First-principles data

With rigid-ion Morse (force field), we obtain for the (110) surface of ZrSiO4 (I41/amd) (7.0 Å film) a γ_surf of 2.28 J/m2. With SevenNet-l3i5+D3(BJ) (machine-learned potential), we obtain for the (111) facet of cuprite Cu2O (thickness t = 9.8 Å) a γ_surf of 1.19 J/m2. Calculations on the (010) facet of MoW3 (Immm, #71) (thickness t = 6.7 Å) with GGA-PBEsol yield a γ_surf of 3.54 J/m2. With RPBE, we obtain for the (001) surface of ε-Ti2N (P42/mnm) (7.6 Å film) a γ_surf of 2.59 J/m2. Calculations on the (110) facet of zinc blende AsGa (F-43m, #216) (thickness t = 4.1 Å) with WC (remark: doubtful: it includes the strain energy of another functional's geometry) yield a γ_surf of 0.58 J/m2. Experiment gives it a surface energy of 0.76 J/m² (single crystal, (110) face, double cantilever beam). Calculations on the (100) facet of Ni2Sc2Sn (P4/mbm, #127) (thickness t = 3.5 Å) with PET-MAD-S 1.6 (machine-learned potential) yield a γ_surf of 1.65 J/m2. Calculations on the (10-11) facet of Al3Ni2 (R-3m, #166) (thickness t = 9.5 Å) with GGA-PBEsol yield a γ_surf of 1.60 J/m2. Calculations on the (010) surface of Co9Cu (Amm2) (18.8 Å film) with LDA (remark: doubtful: it includes the strain energy of another functional's geometry) yield a γ_surf of 3.83 J/m2. With Vashishta (force field), we obtain for the (110) surface of zinc-blende InP (F-43m) (10.5 Å film) a γ_surf of 0.60 J/m2. In the lab, it shows a surface energy of 0.86 J/m² ((110) face, fracture surface energy). With r²SCAN, we obtain for the (11-20) facet of C4Si3Ti (P3m1, #156) (thickness t = 6.3 Å) a γ_surf of 2.37 J/m2. Calculations on the (001) surface of FeSi-type RuSi (P213) (7.1 Å film) with GGA-PBE yield a γ_surf of 2.12 J/m2. Calculations on the (0001) facet of Al2O3 (P3121, #152) (thickness t = 5.5 Å) with PET-OMAD-S (machine-learned potential) yield a γ_surf of 1.48 J/m2. Experiment gives Al2O3 (phase not stated) a mean surface energy of 0.905 J/m² (face). Calculations on the (110) facet of CoRu (P4/mmm, #123) (thickness t = 3.6 Å) with r²SCAN+rVV10 (remark: doubtful: it includes the strain energy of another functional's geometry) yield a γ_surf of 2.88 J/m2. With r²SCAN, we obtain for the (10-10) facet of CdSe3Zn2 (P63mc, #186) (thickness t = 10.6 Å) a γ_surf of 0.32 J/m2. With GGA-PBEsol, we obtain for the (110) facet of TeZn (F-43m, #216) (thickness t = 8.6 Å) a γ_surf of 0.33 J/m2. As measured, it has a surface energy of 0.56 J/m² ((110) face, fracture energy, fracture experiments). With SevenNet-0 (machine-learned potential), we obtain for the (110) facet of zinc blende CdO (thickness t = 10.8 Å) a γ_surf of 0.66 J/m2. Measurements on CdO (Fm-3m) find a mean surface energy of 0.5 J/m² (rough surface enthalpy from heat of dissolution of powder, heat of solution calorimetry). Calculations on the (001) facet of MoW2 (I4/mmm, #139) (thickness t = 9.5 Å) with PW91 (remark: doubtful: it includes the strain energy of another functional's geometry) yield a γ_surf of 3.92 J/m2. Calculations on the (11-20) facet of CoCu2 (P-3m1, #164) (thickness t = 5.0 Å) with MACE-MPA-0 (machine-learned potential) yield a γ_surf of 1.82 J/m2. Calculations on the (11-20) facet of CdPbSSe (R3m, #160) (thickness t = 4.2 Å) with r²SCAN+rVV10 yield a γ_surf of 0.39 J/m2. Calculations on the (11-20) facet of N2SiZn (P3m1, #156) (thickness t = 6.1 Å) with GGA-PBE yield a γ_surf of 0.95 J/m2. With PET-OMAD-S (machine-learned potential), we obtain for the (11-20) facet of CGe4Si5 (R3m, #160) (thickness t = 5.6 Å) a γ_surf of 0.88 J/m2. Calculations on the (010) facet of NbO4Ti (Cmmm, #65) (thickness t = 13.4 Å) with MACE-MPA-0 (machine-learned potential) yield a γ_surf of 0.43 J/m2. With GGA-PBE, we obtain for the (11-20) surface of GeSiC2 (R3m) (4.8 Å film) a γ_surf of 1.70 J/m2. With GGA-PBEsol, we obtain for the (010) surface of Sc3AlN4 (C2/m) (7.7 Å film) a γ_surf of 2.88 J/m2. Calculations on the (010) facet of As2Ga3Sb (Imm2, #44) (thickness t = 12.3 Å) with GGA-PBEsol yield a γ_surf of 0.69 J/m2. Calculations on the (100) facet of Ag3In (I4/mmm, #139) (thickness t = 4.2 Å) with PBE+D4 (remark: doubtful: it includes the strain energy of another functional's geometry) yield a γ_surf of 1.11 J/m2. With PET-MAD-S 1.6 (machine-learned potential), we obtain for the (10-10) surface of Mg2Pb (P-3m1) (11.7 Å film) a γ_surf of 0.50 J/m2. With MACE-MPA-0 (machine-learned potential), we obtain for the (110) surface of CoCu2Ti (P4mm) (8.6 Å film) a γ_surf of 1.58 J/m2. Calculations on the (010) surface of ZrTiO4 (Pc) (5.0 Å film) with LDA (remark: doubtful: it includes the strain energy of another functional's geometry) yield a γ_surf of 1.15 J/m2. Calculations on the (10-10) facet of C3HfN3Nb2Zr3 (P31m, #157) (thickness t = 9.5 Å) with GGA-PBE yield a γ_surf of 2.81 J/m2. With Stillinger-Weber (force field), we obtain for the (110) surface of HgTe (F-43m) (7.0 Å film) a γ_surf of 0.42 J/m2. With GGA-PBE, we obtain for the (110) surface of beta-brass (CuZn) (Pm-3m) (18.8 Å film) a γ_surf of 1.09 J/m2.